Within DD-r2SCAN, interstitial Ni (Ni_i) in monoclinic hafnia (overall spin moment 1 μB when the defect charge is -1, 0 μB when it is -2) (remark: one charge is never the lowest (negative U); a lower electronic state was found; such values missed their lab check) is found to have a reorganisation energy λ for q = -1, starting at the q = -2 equilibrium geometry of 1.88 eV and a reorganisation energy λ for q = -2, starting at the q = -1 equilibrium geometry of 1.46 eV.

the reaction AlH3(N(CH3)3)* → AlH3* + N(CH3)3* on Mo(110) precovered with 2.3 acac per nm² (1.75 nm² cell, acac: acetylacetonate) was studied in rev-vdW-DF2 (remark: this method missed its lab check on clean surfaces' barriers; it may split as it lands; the layer has a lower arrangement that the search missed; only an estimate, as no saddle converged), where its E_a from the adsorbed reactant equals 1.36 eV.

polar orthorhombic (Pca21) HfO2 with uncompensated vacancies on 3.12% of the O sites (clamped to the polar phase's (111) plane at +2% biaxial strain, in its own lowest orientation, Hf32O62 cell) was studied in HSE06 on r2SCAN+rVV10 geometries (remark: not checked against measurements), where its total energy difference with respect to the Pca2_1 ferroelectric film equals 0.0 meV per formula unit.

Within HSE, ZrO2 in the tetragonal P42/nmc phase with 6.25% magnesium and 12.5% niobium substitution on the cation sublattice (zero external stress, random alloy modelled by one Zr26Nb4Mg2O64 SQS) (remark: not checked against measurements; the tetragonal cell is distorted, and is tetragonal only on average) is found to have a calculated bandgap (counting any defect levels) of 4.85 eV.

Within r2SCAN+rVV10, HfO2 in the antipolar Pbca structure with a cation-site Ti doping level of 12.5% (film constrained in plane to the (001) net of the polar phase, biaxially strained by -2%, own lowest-energy orientation, alloy modeled by one Hf28Ti4O64 SQS) (remark: not checked against measurements) is found to have a min(a_pc, b_pc, c_pc) of 4.878 Å, an intermediate pseudo-cubic cell parameter of 5.108 Å and a max(a_pc, b_pc, c_pc) of 5.190 Å.

Within HSE06 ΔSCF on r2SCAN geometries, a Ga atom (neighbours O at 1.85, 1.92, 1.93, 1.93 and 2.07 Å; nearest metal Ga at 2.88 Å; 2.37 Å from the defect) at interstitial H (charge +1; as a hydroxyl; nearest metals Zn at 2.4 Å, Ga at 2.4 Å, Ga at 2.5 Å, Zn at 2.6 Å and Ga at 2.7 Å) in amorphous Ga-Zn oxide (Ga:Zn = 2:1) (remark: not checked against measurements; a learned potential made the glass; without the cell's charged background, about 0.2 eV higher per unit of positive charge) is found to have an E_B(Ga 2p) − ⟨E_B(Ga 2p, defect-free film)⟩ of -0.05 eV.

Within r2SCAN+rVV10, (0001)-oriented wurtzite-type Al0.75Y0.25N between Zr(0001) electrodes at zero bias (single-domain film 8 cation planes thick, less abundant cation ordered in zigzag chains, hexagonal close-packed zirconium strained to match the film) (remark: this method missed its lab check; an interface reacted; a band edge is near the Fermi level in r2SCAN+rVV10, so carriers may spill into the film; includes any change in the interface's bonding) is found to have a Φ_n(P away from electrode) − Φ_n(P toward electrode) of -1.23 eV and an effective screening length of -0.045 Å.

interstitial H near the Si(001)/Si2N2O interface (a-Si2N2O at 0.1 Å from interface 2, q = +1 with 1 bonded N, q = -1 with 1 bonded Si, Fermi level at E_V(Si), against gas-phase H2 molecules) was studied in r²SCAN (remark: one site in one model; its depth differs with its charge; not checked against measurements), where its ΔH_f (q = +1) equals -0.02 eV and its ΔH_f (q = -1) equals 1.30 eV.

A Zn–N defect pair (Zn_Ga–N_O) in monoclinic InGaZnO4 (IGZO) (P2/m, no. 10) (cation-ordered model, O sublattice site surrounded by 2 Ga + 2 Zn at 1.99 Å on average, spin moment 2 μB at charge +2 and 1 μB at charge +1, higher-energy local minimum at charge +2) was studied in DD-r2SCAN (remark: one charge is never the lowest (negative U); such barriers missed their lab check, and real ones can be far lower), where its ΔE_b for electron capture, q = +2 (classical, from potential energy curves along the configuration coordinate) equals 0.13 eV, its activation barrier for capture of an electron at charge +2, Marcus model equals 0.14 eV and its Marcus barrier for hole capture in charge state +1 equals 0.02 eV.

Within r2SCAN with HSE06 band edges, Ca on B's site in cubic BAs (F-43m) (remark: this method missed its lab check) is found to have a highest stable charge state of 1 e and a lowest stable defect charge state of -1 e.

Er on Sc's site in ScAl7N8 (Cm) (an ordered alloy) was studied in r2SCAN with HSE06 band edges + a polaron self-interaction correction (remark: the host's gap may be too narrow; 4f levels left out), where its (0/+) donor level above the valence band equals 0.75 eV and its donor ionization energy (0/+) equals 4.59 eV.

A Pt atom occupying an In lattice site (Pt_In) in zinc-blende indium phosphide (F-43m, no. 216) (energetically preferred configuration in each charge state) was studied in DD-r2SCAN (remark: the spin is unsure), where its P_min (q = -1, E_F at VBM), lowest principal value of the elastic dipole tensor P_ij (P > 0 for expansion) equals -8.6 eV, its intermediate principal value of the force dipole tensor (elastic dipole, positive for dilation of the crystal) in the -1 charge state, E_F at the valence band top equals -8.1 eV and its elastic dipole tensor, max. principal value (q = -1, E_F at VBM, > 0 for expansion) equals -2.0 eV.